Computed values

## Al-terminated θ-CuAl2(110) / 4 atomic planes of hcp Ti(0001) / Al-terminated θ-CuAl2(110) junction, listed from the bottom up, matched at 1:3:1 surface cells, strained by up to 3.7%, close-packed rows parallel
PBEsol + Landauer transport results
remark: the same calculation in r2SCAN missed its lab check on sharp joins of pure metals; an idealized interface; its magnetic state is unsure
spin-up channel area-specific resistance: 8.00 fΩ m²
RA_↓: 8.00 fΩ m²

## amorphous SiO$_{2}$ surface with an OH density of 4.1 nm⁻², MoCl5 adsorbed on a full inhibitor layer of bis(dimethylamino)dimethylsilane (bound by SiMe2(NMe2)2 + H* → SiC4H12N* + C2H7N; 2.1 per nm²), less one molecule per cell,, 1.45 nm² cell
optB88-vdW//r2SCAN+rVV10 results
remark: not checked against measurements; a better pose may have been missed; one patch of a glass that a learned potential made; the reference layer relaxed to a lower form; the slab has a lower form
molecular E$_{ads}$, negative for exothermic adsorption: -0.85 eV